single zirconium adatom on suspended monolayer ZrS₂ (1T polytype) without defects (at the transition state for passing through) was studied in r2SCAN+rVV10, where its distance of the atom from the monolayer mid-plane equals 0.46 angstrom, its Bader effective charge of Zr, positive for electron loss equals 1.78 e, its nearest-neighbour Zr–S distance equals 2.46 angstrom, its minimum Zr-Zr distance equals 2.79 angstrom and its sheet distortion energy (E_dist) equals 5.49 eV. Within r2SCAN+rVV10, a single Na atom on unsupported pristine trigonal-prismatic (1H) monolayer MoS₂ at 2% equibiaxial tensile strain (where it lands) (remark: this method missed its lab check) is found to have a distance of the atom from the monolayer mid-plane of 3.55 angstrom. single Nb atom on freestanding pristine monolayer 1H-WS₂ (where it lands) was studied in r2SCAN+rVV10 (remark: this method missed its lab check), where its distance of the atom from the monolayer mid-plane equals 2.99 angstrom. single Ti atom on freestanding pristine monolayer 1H-MoS₂ (at the transition state for passing through) was studied in r2SCAN+rVV10, where its distance of the atom from the monolayer mid-plane equals 0.00 angstrom, its Bader effective charge of Ti, positive for electron loss equals 1.45 e, its Hirshfeld spin moment of Ti equals 0.00 μB, its total magnetization equals 0 μB, its nearest-neighbour Ti–S distance equals 2.28 angstrom and its nearest-neighbour Ti–Mo distance equals 2.47 angstrom. a single Ti adatom on free-standing pristine graphene under 2% biaxial tensile strain (where it lands) was studied in r2SCAN+rVV10 (remark: this method missed its lab check), where its distance of the atom from the monolayer mid-plane equals 1.83 angstrom. Within r2SCAN+rVV10, one Cs atom on free-standing pristine monolayer 1H-WSe2 (at the transition state for passing through) is found to have a distance of the atom from the monolayer mid-plane of 0.00 angstrom, a Bader effective charge of Cs, positive for electron loss of 0.51 e, a Hirshfeld spin moment of Cs of 0.09 μB, a total magnetization of 1 μB, a nearest-neighbour Cs–W distance of 2.50 angstrom and a nearest-neighbour Cs–Se distance of 2.83 angstrom. Within r2SCAN+rVV10, single lithium adatom on suspended monolayer PtS₂ (1T polytype) without defects (where it lands) (remark: this method missed its lab check) is found to have a distance of the atom from the monolayer mid-plane of 2.76 angstrom. Within rev-vdW-DF2, Ir single atom + V_S(top) + V_S(bottom), same column, in free-standing 1H-TaS₂ monolayer (at the transition state for passing through) is found to have a distance of the atom from the monolayer mid-plane of 0.00 angstrom, a Bader effective charge of Ir, positive for electron loss of -0.97 e, a Hirshfeld spin moment of Ir of 0.00 μB, a total magnetization of 0 μB, a nearest-neighbour Ir–Ta distance of 2.39 angstrom and a sheet distortion energy (E_dist) of 0.99 eV.